amorphous InGaZnO4 of low density (5.53 g/cm³), O atom (bonded to 1 In and 2 Ga; 3.28 Å from the defect) at interstitial H (charge +1; as a hydroxyl; nearest metals Ga at 2.4 Å, Ga at 2.5 Å, In at 2.7 Å, Ga at 2.8 Å and In at 3.5 Å) by r2SCAN meta-GGA (remark: not checked against measurements; a learned potential made the glass; without the cell's charged background, about 0.2 eV higher per unit of positive charge; with the core hole its sign may differ) → initial-state O 1s binding-energy shift (relative to its element's mean in the defect-free film) 0.15 eV, initial-state O 1s binding-energy shift (relative to the same atom without the defect) 0.06 eV